Computed values

orthorhombic Pd$_4$AuCuSn$_2$ (space group Pmmm) (biaxially strained by -4.5% in the (001) plane, cell otherwise fixed) was studied in PBEsol, where its DOS within ~0.2 eV of E$_F$ equals 0.518 states/eV per atom, its strain energy equals 83.25 meV/atom and its half-trace of the in-plane stress tensor (compression negative) equals -21.38 GPa.